| Compound | Symmetry | Method | Remark | Energy of mixing from RbLiCdS2 and RbLiZnS2 in the I-4m2 structure [meV/atom] |
|---|---|---|---|---|
| orthorhombic Rb₃Li₃Zn₂CdS₆ | F222 | PBEsol+D3 | doubtful: it includes the strain energy of another functional's geometry | -0.800 |